Simulation summary

crystal & symmetry & case & theory & remark & result \\
\hline
Sr4Cu4Sb3As & I4mm & - & SevenNet-l3i5 (machine-learned potential) & - & arithmetic mean of the Voigt and Reuss shear moduli 16.29 GPa; aggregate Young's modulus Y (VRH) 41.90 GPa; highest phonon frequency at q = 0 for the cell used in the calculation 150.4 cm-1; energy of mixing ΔE_mix (reference states: SrCuAs and SrCuSb, both in space group P4/nmm) 7.225 meV per atom; ν (Hill average) 0.286; longitudinal wave velocity of the polycrystalline aggregate 3.096 km/s \\
SbTe & P-3m1 & Be substituting for Sb (site 2 of 3), 1 in 18 & HSE06 & doubtful: it includes the strain energy of another functional's geometry & substitution energy 0.18 eV \\
Ag2In2SiS6 & Cc & Al atom occupying a Si lattice site, 1/4 substitution & PBEsol & - & substitution energy 0.29 eV \\
Y2LuScO6 & P-6m2 & - & PBEsol & - & lowest optical phonon frequency at Γ (imaginary shown as negative) 69.99 cm-1 \\
Mg5Rh4Pd (110) & P4/mmm & film thickness 6.6 Å & MS1 & doubtful & density of electronic states g(E) within roughly 0.2 eV on either side of the Fermi level 0.636 states/eV per atom \\
MnVSb2O8 & Cmmm & - & r²SCAN & - & atomic volume 11.0 Å³ per atom \\
MnCoAl & P4/nmm & - & r²SCAN & - & density of electronic states g(E) within roughly 0.4 eV on either side of the Fermi level 0.733 states/eV per atom; near-EF spin polarization -23.41 %; maximum spin magnetic moment on a single atom 1.652 μB \\
CuCo3Ni2S8 & R3m & neutral vacant Ni site (6-fold site), 28-atom simulation cell & PBEsol & - & density of electronic states g(E) within roughly 0.4 eV on either side of the Fermi level 0.567 states/eV per atom \\
NpSi3 & P4/mmm & Hf atom occupying a Np lattice site, 1/8 substitution & PBEsol & - & a 3.969 Å; lattice parameter c 3.919 Å; mean distance between the dopant and its 12 nearest neighbours 2.790 Å; ΔV/V (per-atom volumes) -0.625 % \\
BaSbO2Cl & Cmcm & - & LDA & - & computed lowest direct band-gap energy E_dir 2.790 eV \\
MgMnF4 (001) & C2/c & film thickness 5.5 Å & HSE06 & - & average distance from each atom to its closest neighbor 1.987 Å; vertical distance between the film's topmost and bottommost nuclei 4.854 Å; shortest nearest-neighbor distance 1.910 Å \\
RuPdGa2 & Fm-3m & - & PET-OMat-S (machine-learned potential) & - & longitudinal wave velocity of the polycrystalline aggregate 4.734 km/s; transverse wave speed cT in a polycrystalline solid 2.165 km/s; Debye characteristic temperature from elastic data 298.9 K \\
Hf3NbCN2 (100) & I4mm & film thickness 4.5 Å & r2SCAN+SOC & doubtful: it includes the strain energy of another functional's geometry & E_surf 1.71 J/m² \\
La2CoPdC & P4/mmm & - & SOGGA & - & density of electronic states g(E) within roughly 0.4 eV on either side of the Fermi level 0.566 states/eV per atom \\
Rb2KAt3 (11-20) & P-3m1 & film thickness 7.8 Å & rev-vdW-DF2 & - & VBM depth below vacuum 4.91 eV \\
BaSrCl4 & R-3m & - & r²SCAN & - & a 5.075 Å; lattice parameter c 24.77 Å \\